Relaxed structures from a DFT study of F on O's site in a stack of amorphous SiO2 between TaN(001) electrodes with 4.0 more O per nm²

They can include metastable forms and reference structures, such as a clean host or a free molecule. Learned potentials proposed many of the starting structures, and made any amorphous part.

A periodic cell (FN65O103Si47Ta65, net moment 1 μB), relaxed in r2SCAN:
281
Lattice="11.2093 0 0 0 11.2093 0 0.1542 0.5646 28.8184" pbc="T T T"
Ta 10.749 2.911 0.049
N 0.875 7.595 0.047
N 11.201 0.726 0.079
N 8.597 2.352 0.071
N 1.691 3.236 0.072
N 5.994 4.181 0.087
N 3.354 5.954 0.114
N 7.689 6.807 0.125
Ta 9.888 7.278 0.057
Ta 7.196 8.943 0.147
Ta 9.091 0.203 0.247
Ta 2.21 1.03 0.212
N 10.261 5.06 0.166
N 8.161 4.685 1.637
N 6.406 1.994 2.125
N 4.018 3.894 2.112
N 1.107 5.274 2.117
N 5.504 6.351 2.145
Ta 5.181 8.577 2.052
Ta 2.591 10.238 2.071
Ta 4.152 1.681 2.162
N 10.809 2.844 2.213
Ta 1.878 3.235 2.247
N 9.9 7.245 2.23
N 3.03 8.088 2.212
Ta 9.544 9.469 2.157
Ta 6.768 10.899 2.197
N 8.822 0.431 2.295
Ta 11.042 0.594 2.281
Ta 8.549 2.63 2.305
Ta 6.179 4.219 2.309
Ta 10.163 4.996 2.329
Ta 3.227 5.93 2.254
Ta 7.739 6.64 2.341
Ta 0.95 7.479 2.278
N 7.428 8.804 2.296
N 0.52 9.695 2.305
N 4.656 10.746 2.292
N 1.976 1.093 2.367
N 4.426 1.499 4.337
Ta 6.487 2.176 4.297
Ta 10.608 2.919 4.313
Ta 3.788 3.628 4.281
Ta 1.315 5.552 4.288
Ta 5.711 6.312 4.309
Ta 9.827 7.001 4.348
N 5.032 8.381 4.269
N 2.565 10.207 4.341
N 6.92 11.175 4.348
Ta 9.145 0.182 4.447
N 0.069 0.871 4.424
Ta 8.167 4.601 4.431
N 0.683 7.702 4.435
N 9.401 9.2 4.393
N 8.584 2.367 4.546
N 1.579 3.373 4.463
N 3.54 5.824 4.45
Ta 7.186 8.94 4.514
Ta 4.776 10.527 4.522
Ta 2.235 1.246 4.604
N 5.939 4.215 4.581
N 7.748 6.785 4.638
Ta 2.9 7.963 4.571
Ta 0.326 9.868 4.559
N 10.379 4.981 4.688
Ta 4.128 1.62 6.535
N 6.337 1.9 6.501
Ta 5.312 8.58 6.517
Ta 6.81 10.918 6.539
N 8.915 0.397 6.567
Ta 11.123 0.543 6.59
Ta 1.826 3.161 6.641
N 3.866 3.812 6.563
N 8.192 4.561 6.603
Ta 3.294 5.977 6.625
Ta 1.02 7.512 6.592
Ta 9.47 9.443 6.624
Ta 2.452 10.111 6.567
N 1.268 5.339 6.686
N 5.588 6.335 6.689
N 9.997 7.16 6.65
N 3.18 8.112 6.724
N 7.464 8.743 6.706
N 4.601 10.682 6.68
N 2.016 0.999 6.772
Ta 8.481 2.494 6.8
N 10.774 2.769 6.761
Ta 5.978 4.128 6.819
N 0.386 9.579 6.796
Ta 7.85 6.617 6.88
Ta 10.405 4.935 6.952
N 4.295 1.585 8.676
Ta 6.524 2.17 8.664
N 5.18 8.467 8.691
N 6.838 11.111 8.705
N 11.182 0.643 8.789
Ta 8.297 4.582 8.822
N 3.424 5.859 8.755
Ta 9.861 7.086 8.805
N 0.888 7.511 8.784
N 9.476 9.205 8.804
N 2.541 10.176 8.753
Ta 4.81 10.565 8.81
Ta 9.009 11.328 8.777
Ta 2.166 1.155 8.932
N 8.7 2.383 8.947
N 1.801 3.247 8.861
Ta 4.078 3.78 8.886
Ta 2.936 8.043 8.858
Ta 7.291 8.914 8.912
Ta 5.649 6.291 8.963
Ta 0.411 9.756 8.968
Ta 10.788 2.891 9.067
N 6.208 4.255 9.08
Ta 1.192 5.297 9.067
N 7.734 6.762 9.095
N 10.301 5.015 9.293
O 3.189 8.215 10.727
O 4.641 10.74 10.718
O 8.759 11.249 10.653
O 2.463 0.994 10.81
O 4.223 3.617 10.816
O 5.25 6.588 10.839
O 7.073 8.95 10.79
O 0.237 9.455 10.853
O 11.024 2.38 11.011
O 1.496 5.388 11.004
O 9.554 7.617 11.45
Si 3.688 0.403 11.7
O 6.769 3.115 11.711
Si 4.236 7.49 11.735
O 9.177 3.814 11.758
Si 5.154 3.053 11.996
Si 10.529 8.872 12.042
O 7.59 5.684 12.171
Si 8.58 11.134 12.234
O 4.624 1.563 12.338
Si 10.077 2.563 12.3
Si 6.635 9.1 12.342
Si 7.8 4.11 12.549
Si 2.058 5.51 12.515
Si 8.534 6.922 12.613
O 5.106 8.6 12.568
O 9.027 1.375 12.742
O 3.274 6.59 12.665
O 9.64 10.016 12.729
O 7.096 10.627 12.722
O 3.036 10.688 12.855
O 2.655 4.16 13.186
O 7.573 8.075 13.186
O 5.198 3.999 13.299
O 0.16 8.248 13.26
O 0.885 5.813 13.575
O 10.551 2.951 13.829
O 9.544 6.419 13.761
O 8.119 3.883 14.138
Si 11.062 6.89 14.104
Si 3.888 4.174 14.222
Si 2.673 10.534 14.394
O 1.273 11.288 14.923
Si 9.397 3.217 14.971
O 4.245 5.46 15.128
O 2.137 9.104 15.064
O 3.711 2.881 15.163
O 3.92 10.991 15.339
O 11.123 7.068 15.703
O 8.742 1.951 15.77
O 6.124 2.066 15.941
Si 1.157 10.054 16.034
O 10.116 4.104 16.151
Si 4.667 2.569 16.428
O 8.687 7.691 16.478
O 10.912 9.493 16.465
Si 7.478 1.677 16.742
Si 4.789 5.489 16.658
O 6.242 6.231 16.742
Si 10.273 7.99 16.727
F 6.427 8.726 16.665
Si 3.665 11.114 16.959
O 4.931 3.966 17.213
Si 7.223 7.458 17.16
O 7.319 11.319 17.163
O 3.895 1.475 17.316
O 2.151 10.543 17.261
O 3.561 6.138 17.477
Si 10.913 3.864 17.557
O 1.145 4.667 17.564
O 11.023 2.227 17.773
O 4.779 10.329 17.814
O 7.565 2.562 18.137
Si 2.324 5.538 18.337
O 10.518 7.641 18.268
Si 6.287 10.716 18.319
O 10.062 4.423 18.831
O 7.407 7.416 18.758
O 1.709 6.882 18.973
Si 0.501 1.536 19.08
O 1.962 2.18 19.066
O 6.101 0.777 19.347
O 0.571 11.149 19.346
O 2.994 4.577 19.457
Si 0.308 7.436 19.526
Si 7.147 1.997 19.61
Si 2.682 3.146 20.122
O 8.498 1.4 20.287
Si 9.852 5.091 20.297
Si 7.793 7.113 20.293
O 10.974 2.037 20.417
O 8.305 5.588 20.406
O 0.519 8.775 20.353
O 3.984 2.277 20.467
O 10.887 6.305 20.466
O 6.389 3.012 20.664
Si 0.463 10.319 20.757
O 8.933 8.084 21.004
O 7.676 10.325 21.085
O 6.631 7.76 21.297
O 1.688 3.459 21.384
O 10.257 10.772 21.424
Si 8.795 11.468 21.39
Si 5.167 2.321 21.547
Si 0.144 3.009 21.626
O 10.214 4.148 21.557
Si 7.735 8.89 21.813
O 1.699 10.481 21.825
O 5.959 1.064 22.216
O 8.5 0.854 22.877
O 4.263 2.775 22.854
O 11.251 2.192 22.998
Si 2.283 10.321 23.347
Si 7.022 1.143 23.449
O 7.811 9.257 23.373
O 3.535 11.381 23.507
O 2.807 8.861 23.878
Si 3.689 1.739 23.998
O 7.026 2.596 24.167
O 1.001 10.587 24.286
Si 0.666 2.323 24.472
O 6.504 11.299 24.538
O 2.215 1.946 24.565
O 0.81 3.895 24.796
O 8.581 7.559 24.902
Si 8.425 9.16 24.873
O 3.903 6.67 24.988
O 5.112 9.063 24.995
O 9.719 10.113 25.017
O 5.685 4.631 25.058
Si 3.696 8.287 25.124
O 4.669 2.089 25.238
O 10.449 5.783 25.198
Si 5.983 3.054 25.327
O 10.988 1.321 25.411
Si 11.103 10.887 25.403
Si 5.953 10.273 25.641
Si 4.771 5.654 25.924
Si 0.267 4.818 25.971
Si 9.327 6.631 25.954
O 7.393 9.577 26.123
O 3.108 8.566 26.64
O 8.376 5.564 26.716
O 6.617 2.787 26.802
O 5.144 11.017 26.795
O 3.945 4.635 26.897
O 1.254 5.743 26.871
O 5.65 6.637 26.885
O 0.365 10.413 26.862
O 10.793 3.731 26.982
O 10.015 7.665 26.985
Ta 8.24 4.917 28.501
Ta 3.178 8.708 28.556
N 5.305 8.956 28.6
N 2.669 10.732 28.635
N 4.447 2.101 28.74
Ta 6.518 2.577 28.712
N 9.484 9.908 28.743
Ta 4.885 11.072 28.747
Ta 3.936 4.282 28.799
Ta 1.388 6.012 28.782
Ta 5.797 6.932 28.772
Ta 0.454 10.276 28.789
N 7.034 11.699 28.812

A periodic cell (FN65O103Si47Ta65), relaxed in HSE06:
281
Lattice="11.2093 0 0 0 11.2093 0 0.1542 0.5646 28.8184" pbc="T T T"
Ta 0.285 9.671 -0.001
N 0.012 0.706 0.099
N 8.564 2.318 0.058
Ta 10.714 2.882 0.068
N 1.707 3.245 0.111
N 6.06 4.165 0.084
N 10.276 5.077 0.144
N 3.346 5.934 0.109
N 7.687 6.842 0.129
Ta 9.886 7.347 0.065
N 0.883 7.578 0.065
Ta 7.192 8.931 0.149
N 6.875 11.128 0.077
Ta 2.242 1.048 0.229
Ta 9.123 0.232 0.257
N 8.141 4.716 1.628
Ta 5.161 8.586 2.04
N 6.405 2.01 2.139
N 4.015 3.893 2.107
N 1.1 5.279 2.122
Ta 9.565 9.464 2.15
Ta 2.564 10.279 2.104
Ta 4.157 1.681 2.163
N 10.81 2.842 2.203
Ta 3.221 5.937 2.244
N 5.503 6.36 2.152
N 9.91 7.238 2.232
N 3.025 8.102 2.208
N 7.416 8.82 2.248
N 8.822 0.43 2.277
Ta 11.042 0.607 2.286
Ta 8.545 2.641 2.295
Ta 1.882 3.239 2.254
Ta 6.177 4.228 2.304
Ta 10.155 4.984 2.316
Ta 7.737 6.652 2.341
Ta 0.969 7.475 2.272
N 0.529 9.711 2.304
N 4.65 10.748 2.297
Ta 6.762 10.904 2.269
N 1.976 1.122 2.375
N 4.419 1.542 4.337
Ta 6.498 2.208 4.304
Ta 10.627 2.961 4.287
Ta 3.777 3.665 4.264
Ta 1.32 5.572 4.266
Ta 5.705 6.312 4.289
Ta 9.793 7.028 4.347
N 5.046 8.404 4.275
Ta 9.149 0.205 4.391
N 0.057 0.895 4.416
Ta 8.168 4.641 4.428
N 3.539 5.855 4.444
N 0.682 7.713 4.411
N 9.404 9.228 4.389
N 2.556 10.235 4.356
N 6.928 11.216 4.37
N 8.607 2.398 4.516
N 1.581 3.395 4.464
Ta 7.19 8.975 4.451
Ta 0.319 9.887 4.549
Ta 4.769 10.57 4.521
Ta 2.226 1.276 4.59
N 5.939 4.232 4.566
N 10.382 5.024 4.646
N 7.718 6.818 4.619
Ta 2.912 7.99 4.56
N 8.904 0.401 6.525
Ta 4.099 1.654 6.522
N 6.306 1.925 6.475
Ta 5.314 8.636 6.512
Ta 6.754 10.957 6.504
Ta 11.136 0.556 6.555
Ta 1.82 3.188 6.632
N 3.867 3.838 6.559
N 8.22 4.585 6.596
Ta 3.294 6.009 6.608
N 9.988 7.172 6.623
Ta 1.022 7.543 6.559
N 7.472 8.791 6.626
Ta 9.471 9.476 6.634
Ta 2.428 10.119 6.568
N 2.006 1.016 6.715
Ta 8.458 2.494 6.743
N 10.766 2.799 6.723
N 1.279 5.377 6.665
N 5.577 6.372 6.674
N 3.177 8.138 6.689
N 4.558 10.715 6.674
Ta 5.997 4.15 6.798
N 0.381 9.588 6.757
Ta 10.43 4.96 6.912
Ta 7.818 6.655 6.853
Ta 6.522 2.189 8.607
N 6.828 11.133 8.64
N 11.184 0.708 8.748
N 4.306 1.644 8.662
N 3.418 5.888 8.736
Ta 9.854 7.138 8.745
N 0.881 7.561 8.736
N 5.156 8.514 8.692
N 2.497 10.216 8.713
Ta 9.053 11.353 8.721
Ta 2.193 1.255 8.833
N 1.782 3.309 8.841
Ta 8.255 4.67 8.767
Ta 2.936 8.075 8.8
Ta 7.268 8.918 8.839
N 9.429 9.225 8.821
Ta 4.782 10.601 8.772
N 8.67 2.452 8.873
Ta 4.094 3.841 8.867
Ta 5.627 6.369 8.934
Ta 0.305 9.822 8.918
Ta 10.745 2.954 8.987
Ta 1.159 5.335 9.021
N 6.199 4.301 9.061
N 7.727 6.808 9.087
N 10.265 5.077 9.234
O 8.701 11.358 10.592
O 2.437 1.112 10.742
O 3.149 8.273 10.674
O 7.055 9.02 10.739
O 4.62 10.841 10.683
O 4.223 3.699 10.813
O 5.216 6.655 10.818
O 0.18 9.511 10.823
O 10.963 2.449 10.951
O 1.454 5.464 10.999
O 9.503 7.7 11.512
Si 3.647 0.52 11.618
Si 4.198 7.578 11.681
O 6.737 3.206 11.804
O 9.156 3.928 11.778
Si 5.112 3.146 12.019
Si 10.462 8.99 12.018
Si 10.04 2.635 12.233
Si 8.511 11.243 12.159
O 4.562 1.657 12.343
O 7.545 5.771 12.273
Si 6.581 9.206 12.261
Si 1.986 5.663 12.499
O 5.056 8.703 12.507
Si 7.792 4.196 12.587
O 8.96 1.48 12.692
O 3.228 6.717 12.653
Si 8.459 7.046 12.65
O 9.567 10.139 12.685
O 7.031 10.735 12.658
O 2.947 10.792 12.757
O 7.485 8.204 13.18
O 5.129 4.104 13.324
O 2.59 4.382 13.308
O 0.082 8.438 13.293
O 0.794 6.006 13.545
O 10.565 2.971 13.772
O 9.449 6.592 13.841
Si 10.973 7.07 14.092
O 8.151 3.933 14.176
Si 3.879 4.458 14.252
Si 2.515 10.786 14.268
O 1.051 11.458 14.726
Si 9.425 3.187 14.914
O 4.391 5.753 15.118
O 2.117 9.405 15.126
O 3.685 11.485 15.176
O 3.686 3.27 15.342
O 8.764 1.866 15.65
O 11.005 7.271 15.702
O 6.163 2.265 15.803
Si 1.032 10.357 15.954
O 10.119 3.958 16.19
Si 4.802 2.871 16.421
Si 7.453 1.636 16.529
O 10.844 9.731 16.474
Si 4.799 5.743 16.679
O 8.611 8.039 16.749
O 7.101 11.24 16.726
Si 10.282 8.215 16.774
Si 3.51 11.497 16.785
O 6.071 6.803 16.939
O 1.975 11.055 17.138
O 5.262 4.256 17.158
O 4.104 1.711 17.327
O 4.563 10.404 17.424
O 3.429 6.063 17.466
Si 10.851 3.671 17.613
Si 7.326 7.557 17.585
O 1.065 4.502 17.68
O 10.998 2.038 17.82
Si 6.066 10.715 17.827
F 6.615 9.108 18.026
O 7.545 2.235 18.055
O 10.725 7.801 18.24
Si 2.3 5.336 18.385
O 9.925 4.182 18.861
O 1.987 1.923 19.025
O 7.688 7.073 19.034
Si 0.511 1.312 19.096
O 1.706 6.601 19.181
O 6.235 11.509 19.189
O 3.121 4.286 19.311
O 0.562 10.927 19.398
Si 7.185 1.625 19.518
Si 0.319 7.319 19.555
Si 2.756 2.89 20.042
O 8.534 1.066 20.193
Si 9.805 4.869 20.327
O 10.637 6.226 20.283
O 11.027 1.858 20.441
O 4.011 1.962 20.422
O 6.389 2.633 20.519
O 0.562 8.571 20.499
Si 7.852 6.813 20.643
O 8.261 5.259 20.7
Si 0.49 10.136 20.838
O 7.725 10.049 21.114
O 1.792 3.295 21.285
O 6.604 7.564 21.432
O 8.927 7.776 21.427
Si 8.807 11.232 21.409
Si 5.178 2.074 21.521
O 10.275 10.571 21.483
Si 0.269 2.847 21.615
O 10.398 4.033 21.557
O 1.733 10.361 21.861
Si 7.691 8.704 22.004
O 5.982 0.879 22.258
O 8.5 0.745 22.825
O 4.287 2.649 22.772
O 0.192 2.078 22.999
Si 2.294 10.249 23.403
Si 7.058 1.059 23.486
O 7.701 9.228 23.503
O 3.517 11.341 23.52
O 2.837 8.811 23.935
Si 3.717 1.69 24.002
O 7.067 2.541 24.135
O 0.997 10.534 24.302
Si 0.72 2.285 24.507
O 2.279 1.953 24.63
O 6.591 11.275 24.636
O 0.794 3.865 24.782
O 8.634 7.541 24.909
O 5.731 4.591 25.048
O 3.966 6.641 25.002
O 5.138 9.058 25.022
Si 8.428 9.13 24.967
O 9.704 10.113 25.033
O 4.738 2.054 25.186
O 10.489 5.77 25.227
Si 3.74 8.249 25.186
Si 6.045 3.02 25.33
O 11.017 1.286 25.409
Si 11.11 10.851 25.431
Si 5.976 10.244 25.71
Si 4.826 5.615 25.938
Si 0.291 4.782 25.994
Si 9.37 6.62 25.984
O 7.402 9.528 26.218
O 8.405 5.57 26.733
O 3.153 8.535 26.682
O 6.64 2.759 26.811
O 5.16 11.012 26.827
O 3.991 4.597 26.895
O 1.278 5.699 26.893
O 5.687 6.598 26.902
O 0.372 10.39 26.878
O 10.825 3.685 26.986
O 10.028 7.688 26.992
Ta 8.44 4.905 28.522
Ta 3.243 8.713 28.608
N 5.349 8.924 28.594
N 4.444 2.07 28.742
Ta 6.45 2.602 28.743
N 9.456 9.955 28.735
N 2.687 10.717 28.703
Ta 3.99 4.283 28.802
Ta 1.395 6.006 28.807
Ta 5.81 6.871 28.796
Ta 4.907 11.034 28.789

A periodic cell (FN65O103Si47Ta65, net moment 1 μB), relaxed in HSE06:
281
Lattice="11.2093 0 0 0 11.2093 0 0.1542 0.5646 28.8184" pbc="T T T"
N 11.203 0.716 0.11
N 8.6 2.342 0.077
Ta 10.745 2.922 0.064
N 1.7 3.237 0.088
N 6.004 4.175 0.092
N 3.359 5.955 0.118
N 7.69 6.813 0.122
Ta 9.88 7.28 0.066
N 0.879 7.592 0.071
Ta 7.201 8.93 0.143
N 6.885 11.124 0.058
Ta 2.222 1.035 0.229
N 10.263 5.058 0.163
Ta 9.109 0.194 0.26
N 8.161 4.703 1.63
Ta 5.168 8.581 2.035
N 6.405 2.008 2.144
N 4.018 3.885 2.107
N 1.106 5.281 2.115
Ta 9.554 9.464 2.15
Ta 2.563 10.278 2.097
Ta 4.144 1.67 2.16
N 10.805 2.848 2.213
Ta 1.878 3.237 2.249
N 5.506 6.354 2.154
N 9.911 7.24 2.239
N 3.024 8.102 2.211
N 8.825 0.435 2.285
Ta 11.038 0.607 2.295
Ta 8.546 2.642 2.302
Ta 6.188 4.227 2.307
Ta 10.16 4.989 2.324
Ta 3.227 5.935 2.252
Ta 7.739 6.648 2.344
Ta 0.97 7.475 2.28
N 7.416 8.809 2.258
N 0.518 9.708 2.296
N 4.657 10.743 2.281
Ta 6.772 10.898 2.256
N 1.967 1.118 2.382
N 4.419 1.528 4.333
Ta 6.491 2.197 4.31
Ta 10.611 2.958 4.301
Ta 3.786 3.652 4.267
Ta 1.324 5.565 4.27
Ta 5.698 6.332 4.3
N 5.04 8.411 4.265
N 2.549 10.231 4.349
Ta 9.145 0.198 4.408
N 0.055 0.896 4.422
Ta 8.16 4.63 4.444
N 3.538 5.846 4.445
Ta 9.797 7.021 4.353
N 0.681 7.709 4.415
N 9.399 9.219 4.386
N 6.922 11.197 4.362
N 8.594 2.385 4.521
N 1.582 3.387 4.458
Ta 7.19 8.957 4.469
Ta 0.31 9.887 4.54
Ta 4.763 10.565 4.517
Ta 2.226 1.27 4.594
N 5.931 4.235 4.559
N 7.722 6.806 4.622
Ta 2.912 7.992 4.562
N 10.381 5.017 4.657
N 8.905 0.397 6.541
Ta 4.103 1.645 6.517
N 6.309 1.91 6.476
Ta 5.319 8.618 6.503
Ta 6.757 10.945 6.505
Ta 11.141 0.566 6.56
Ta 1.817 3.177 6.626
N 3.867 3.829 6.555
N 8.228 4.578 6.608
Ta 3.291 6.002 6.606
N 9.987 7.168 6.631
Ta 1.022 7.539 6.56
Ta 9.476 9.474 6.621
Ta 2.444 10.112 6.564
N 2.017 1.009 6.733
Ta 8.452 2.485 6.748
N 10.766 2.798 6.74
N 1.282 5.371 6.663
N 5.582 6.361 6.672
N 3.18 8.128 6.699
N 7.474 8.787 6.651
N 4.569 10.703 6.677
Ta 6.001 4.134 6.791
N 0.39 9.595 6.752
Ta 10.436 4.962 6.923
Ta 7.822 6.647 6.861
Ta 6.524 2.188 8.613
N 6.834 11.121 8.638
N 4.299 1.626 8.651
N 3.428 5.876 8.726
N 0.887 7.557 8.735
N 5.165 8.509 8.681
N 2.502 10.206 8.716
Ta 9.065 11.352 8.736
N 11.191 0.702 8.759
N 1.784 3.291 8.839
Ta 8.258 4.658 8.778
Ta 9.86 7.12 8.764
Ta 2.936 8.077 8.813
N 9.437 9.223 8.804
Ta 4.788 10.596 8.788
Ta 2.177 1.228 8.865
N 8.68 2.45 8.871
Ta 4.091 3.82 8.87
Ta 5.638 6.372 8.94
Ta 7.275 8.91 8.866
Ta 0.318 9.807 8.929
Ta 10.758 2.954 9.029
N 6.19 4.305 9.045
Ta 1.173 5.333 9.028
N 7.734 6.802 9.095
N 10.271 5.061 9.245
O 8.71 11.342 10.594
O 3.176 8.273 10.672
O 7.052 9.014 10.741
O 4.616 10.827 10.681
O 2.448 1.084 10.751
O 4.235 3.66 10.79
O 5.225 6.65 10.808
O 0.197 9.492 10.813
O 10.974 2.451 10.969
O 1.465 5.456 10.975
O 9.526 7.671 11.465
Si 3.654 0.494 11.654
Si 4.212 7.564 11.694
O 6.753 3.185 11.764
O 9.162 3.899 11.774
Si 5.133 3.127 12.009
Si 10.488 8.945 12.015
O 7.565 5.748 12.226
Si 8.538 11.217 12.173
O 4.584 1.638 12.33
Si 10.053 2.63 12.274
Si 6.607 9.18 12.286
Si 2.002 5.625 12.489
O 5.079 8.683 12.51
Si 7.795 4.176 12.584
O 3.227 6.697 12.627
Si 8.495 7.006 12.629
O 8.993 1.448 12.694
O 9.593 10.1 12.663
O 7.056 10.71 12.658
O 2.964 10.771 12.782
O 2.617 4.315 13.216
O 7.527 8.169 13.155
O 5.15 4.107 13.284
O 0.118 8.377 13.26
O 0.818 5.95 13.531
O 10.546 2.976 13.808
O 9.492 6.545 13.799
Si 11.013 7.024 14.103
O 8.14 3.928 14.165
Si 3.872 4.384 14.221
Si 2.561 10.72 14.316
O 1.11 11.401 14.779
Si 9.403 3.204 14.966
O 4.292 5.689 15.079
O 2.134 9.318 15.106
O 3.695 3.145 15.233
O 3.759 11.357 15.212
O 8.738 1.902 15.698
O 11.068 7.224 15.693
O 6.145 2.217 15.842
Si 1.079 10.266 15.992
O 10.107 4.003 16.212
Si 4.751 2.807 16.401
O 10.884 9.652 16.488
Si 7.443 1.657 16.624
Si 4.756 5.721 16.64
O 8.658 7.93 16.697
O 6.034 6.719 16.841
Si 10.282 8.139 16.777
Si 3.578 11.403 16.835
O 7.169 11.287 16.913
O 5.139 4.208 17.123
O 2.042 10.927 17.166
O 4.014 1.691 17.31
Si 7.623 6.768 17.327
O 3.389 6.082 17.42
O 4.652 10.415 17.529
Si 10.835 3.733 17.648
O 1.049 4.556 17.696
O 10.983 2.098 17.837
Si 6.152 10.699 18.04
O 7.544 2.394 18.095
O 10.741 7.706 18.242
Si 2.299 5.385 18.386
F 6.711 9.313 18.493
O 9.942 4.243 18.919
O 7.609 6.971 18.935
O 1.976 1.957 19.045
Si 0.497 1.361 19.101
O 1.748 6.647 19.215
O 6.146 0.541 19.262
O 3.112 4.33 19.316
O 0.537 10.973 19.379
Si 7.152 1.79 19.556
Si 0.34 7.326 19.58
Si 2.744 2.942 20.044
O 8.503 1.21 20.235
Si 9.825 4.921 20.395
O 10.738 6.227 20.395
O 11.022 1.886 20.461
O 3.999 2.035 20.458
Si 7.825 6.866 20.519
O 0.552 8.62 20.48
O 6.381 2.8 20.598
O 8.297 5.338 20.765
Si 0.454 10.178 20.81
O 7.67 10.173 21.125
O 8.918 7.901 21.213
O 1.779 3.345 21.295
O 6.613 7.605 21.393
Si 8.785 11.321 21.39
Si 5.171 2.172 21.539
O 10.242 10.626 21.457
Si 0.267 2.874 21.629
O 10.374 4.035 21.622
Si 7.697 8.762 21.896
O 1.692 10.405 21.859
O 5.971 0.965 22.273
O 8.515 0.794 22.845
O 4.269 2.701 22.818
O 0.232 2.072 23.007
O 7.746 9.206 23.441
Si 2.281 10.274 23.375
Si 7.065 1.098 23.473
O 3.509 11.359 23.515
O 2.826 8.829 23.915
Si 3.715 1.704 24.011
O 7.085 2.563 24.17
O 1.01 10.541 24.323
Si 0.738 2.276 24.512
O 6.593 11.282 24.607
O 2.291 1.94 24.693
O 0.813 3.857 24.8
O 8.627 7.541 24.922
Si 8.427 9.134 24.91
O 3.95 6.655 25.01
O 5.124 9.072 25.021
O 9.711 10.103 25.037
O 5.72 4.6 25.075
O 4.744 2.05 25.207
O 10.483 5.76 25.215
Si 3.726 8.268 25.155
Si 6.039 3.025 25.329
O 11.014 1.294 25.422
Si 11.105 10.86 25.423
Si 5.986 10.256 25.677
Si 4.81 5.63 25.94
Si 0.29 4.783 25.983
Si 9.368 6.612 25.97
O 7.405 9.531 26.178
O 8.409 5.555 26.73
O 3.14 8.544 26.67
O 6.641 2.769 26.821
O 5.18 11.018 26.819
O 3.974 4.622 26.913
O 1.268 5.709 26.892
O 5.677 6.611 26.908
O 0.36 10.404 26.887
O 10.817 3.703 26.998
O 10.045 7.648 27.005
Ta 8.263 4.913 28.509
Ta 3.223 8.708 28.578
N 5.339 8.945 28.583
Ta 6.524 2.591 28.732
N 9.478 9.908 28.742
N 2.694 10.721 28.692
N 4.457 2.095 28.756
Ta 3.95 4.28 28.808
Ta 1.393 6.011 28.794
Ta 5.798 6.922 28.791
Ta 0.441 10.253 28.809
Ta 4.907 11.043 28.759
